First-principles data

Formula  Symmetry  System  Method  Average nearest-neighbour interatomic distance [angstrom]  Distance between the top and bottom atomic planes of the slab [angstrom]  Smallest interatomic separation [angstrom]
Ag8Ni  I4/mmm, tetragonal  (110) surface plane, 12.0 Å film  r2SCAN meta-GGA  2.782  9.990  2.763
HgP2  Pna21  (100) surface, 9.8 Å film  HSE06 hybrid DFT  2.283  7.678  2.169